Q: What does r2SCAN + Landauer transport give for Si at the Σ5 (001) twist grain boundary in fcc Ir (substituting for Ir, 2.71 solute atoms per nm²) (remark: this method missed its lab check on pure metals' clean boundaries; may not be converged)?
A: The additional specific resistance due to the solute is 0.073 fΩ m², the RA is 0.677 fΩ m², the average probability of electron reflection is 57.8 % and the ballistic Landauer conductance per unit area is 0.8544 ×10¹⁵ S/m².

Task: estimate the LAK + Landauer transport result for H at the Σ27 (115)[1-10] symmetric tilt grain boundary in fcc Cu (interstitial, 3.01 solute atoms per nm²) (remark: the same calculation in r2SCAN missed its lab check on pure metals' clean boundaries; may depend on the cell's size; may not be converged).
Answer: additional specific resistance due to the solute 0.111 fΩ m², RA 0.235 fΩ m², average probability of electron reflection 20.9 % and ballistic Landauer conductance per unit area 0.8909 ×10¹⁵ S/m²